DFT results

formula  symmetry  system  theory  remark  result
orthorhombic MoAl2SbO8  Cmmm, #65  -  PBEsol+DMFT  not the ground state  largest paramagnetic-state d-shell local moment at long times 0.930 μB; largest instantaneous d-shell magnetic moment 1.656 μB
tetragonal Mo3Pt12Al  P4/mmm, #123  -  PBEsol+DMFT  -  largest paramagnetic-state d-shell local moment at long times 1.037 μB; largest instantaneous d-shell magnetic moment 2.051 μB; m*/m_band 1.367
trigonal MoNbSeTe3  P3m1, #156  -  PBEsol+DMFT  -  largest paramagnetic-state d-shell local moment at long times 0.328 μB; largest instantaneous d-shell magnetic moment 1.809 μB; m*/m_band 1.210
tetragonal NiBiNO  P4/nmm, #129  under an applied pressure of 12 GPa  PBEsol+DMFT  -  largest paramagnetic-state d-shell local moment at long times 0.051 μB; largest instantaneous d-shell magnetic moment 1.079 μB; m*/m_band 1.184
TiWMoCo  Imm2  +1% uniaxial strain along [010]  PBEsol+DMFT  -  largest paramagnetic-state d-shell local moment at long times 0.498 μB; largest instantaneous d-shell magnetic moment 1.731 μB; m*/m_band 1.447
MgCuZn2O4  I-42m  at 6 GPa  PBEsol+DMFT  -  largest paramagnetic-state d-shell local moment at long times 0.942 μB; largest instantaneous d-shell magnetic moment 0.975 μB
ZrVS3Se  Pm  +1.5% uniaxial strain along [010]  PBEsol+DMFT  -  largest paramagnetic-state d-shell local moment at long times 1.053 μB; largest instantaneous d-shell magnetic moment 1.951 μB; m*/m_band 1.929
tetragonal TiMn2Cd  P4/mmm, #123  -  PBEsol+DMFT  -  largest paramagnetic-state d-shell local moment at long times 2.264 μB; largest instantaneous d-shell magnetic moment 2.836 μB